AuSiAs in F-43m was studied in WC (remark: doubtful), where its ⟨vF⟩ equals 5.707 10⁵ m/s.

indium monoantimonide in Pmmn (-2.25% uniaxial deformation along [100]) was studied in DFT (PBE) (remark: doubtful), where its ⟨vF⟩ equals 10.28 10⁵ m/s.

TiCd in P4/nmm (on the lattice of TiAg) was studied in DFT (r2SCAN) (remark: doubtful), where its ⟨vF⟩ equals 3.147 10⁵ m/s.

Within DFT (PBE), metallic silver is found to have a ⟨vF⟩ of 13.91 10⁵ m/s, an arithmetic mean of the Voigt and Reuss shear moduli of 27.67 GPa, a Young's modulus (Voigt–Reuss–Hill average) of 75.49 GPa, an elastic stiffness coefficient c11 of 112.5 GPa, an elastic stiffness coefficient c12 of 82.71 GPa and an elastic stiffness coefficient c44 of 41.84 GPa. As measured, Ag (Fm-3m) has a shear modulus of 30.3 GPa (293 K, isotropic aggregate), a Young's modulus of 83 GPa (bulk reference value), a C11 of 120 GPa (fcc, single crystal, 298 K), a C12 of 90 GPa (fcc, single crystal) and a C44 of 46 GPa (single crystal, 300 K).

Within DFT (PBE), hcp elemental rhodium (+0.5% uniaxial deformation along [0001]) (remark: doubtful) is found to have a ⟨vF⟩ of 3.690 10⁵ m/s.

Within RPBE, TiVSi₂ in Cmmm (remark: doubtful) is found to have a ⟨vF⟩ of 3.310 10⁵ m/s.

RuCoNi in P3m1 (+2% (0001) biaxial strain) was studied in DFT (PBEsol), where its ⟨vF⟩ equals 2.906 10⁵ m/s, its spin polarization ratio near the Fermi energy equals -19.17 % and its half-trace of the in-plane stress tensor (compression negative) equals 10.28 GPa.

MgAgAuSn in F-43m was studied in DFT (PBE) (remark: doubtful), where its ⟨vF⟩ equals 9.031 10⁵ m/s.

Within RPBE, Cd2BiCl in R3m (remark: doubtful) is found to have a ⟨vF⟩ of 3.322 10⁵ m/s.

LiGa₂ in P6/mmm was studied in DFT (PBE) (remark: doubtful), where its ⟨vF⟩ equals 9.038 10⁵ m/s.

Within DFT (PBE), Ag2CuSn in P3m1 (at 10 GPa) (remark: doubtful) is found to have a ⟨vF⟩ of 9.994 10⁵ m/s.

Within LAK, HfZrN₂ in P-6m2 (-0.5% uniaxial deformation along [1-100]) (remark: doubtful) is found to have a ⟨vF⟩ of 4.605 10⁵ m/s.

Within rSCAN, AuCu3-type YIn3 in Pm-3m (remark: doubtful) is found to have a ⟨vF⟩ of 6.770 10⁵ m/s.

Within r2SCAN+D3(BJ), BiSe₃ in P4/mmm (in the unit cell of AuSe₃) (remark: doubtful) is found to have a ⟨vF⟩ of 11.84 10⁵ m/s.

Within DFT (LDA), AuAg3 in Cmmm (+3% uniaxial strain along [001]) (remark: doubtful) is found to have a ⟨vF⟩ of 11.24 10⁵ m/s.

zirconium(IV) selenide in Fm-3m was studied in DFT (PBE), where its ⟨vF⟩ equals 3.248 10⁵ m/s.